DFT results

With PBE, we obtain for GaO3Sc [R3m, #160] an electron effective mass of 0.28 electron masses. Calculations on NbO6Pb2Sc [Amm2, #38] (-1.5% (001) biaxial strain) with BLYP yield an electron effective mass of 1.03 electron masses. Calculations on GeP2Si [P3m1, #156] (at 0.5 gigapascals) with GLLB-SC (remark: doubtful) yield an electron effective mass of 0.38 electron masses. Calculations on a two-dimensional structure of MoS4W with PBEsol yield an electron effective mass of 0.42 electron masses. With PBEsol, we obtain for cubic CaO3Zr (at 4.5 gigapascals) an electron effective mass of 0.49 electron masses. Calculations on CsRbCd2F6 [Fm-3m] with mBJ yield an electron effective mass of 0.55 electron masses. With PBE, we obtain for InN3Sc2 [Immm, #71] (uniaxial strain ε = -1% along [010]) an electron effective mass of 0.43 electron masses. With LDA, we obtain for PtS5SeSn2 [P3m1, #156] (uniaxial strain ε = -1% along [0001]) (remark: doubtful: the gap is so narrow that the bands may be inverted) an electron effective mass of 0.34 electron masses. Calculations on Ge4SSeTe2 [P1, #1] with LDA yield an electron effective mass of 0.15 electron masses. Calculations on O2SnZn [Cmc21, #36] with LDA yield an electron effective mass of 0.21 electron masses. With PBEsol, we obtain for tetragonal Bi2O9SrTa2 (-2% (001) biaxial strain) an electron effective mass of 0.40 electron masses. With PBE, we obtain for GeSi3 [P3m1] an electron effective mass of 0.28 electron masses. With r2SCAN+D3(BJ), we obtain for BrClK2 [R-3m, #166] (-0.5% (0001) biaxial strain) an electron effective mass of 0.41 electron masses. With PBEsol, we obtain for Hf2O8TiZr [Pmm2, #25] an electron effective mass of 1.21 electron masses. With WC, we obtain for O6Pb2TiZr [P4/mmm, #123] (remark: doubtful) an electron effective mass of 0.78 electron masses. Calculations on AlAs3Ga2 [Imm2, #44] (-1% (001) biaxial strain) with PBEsol yield an electron effective mass of 0.06 electron masses.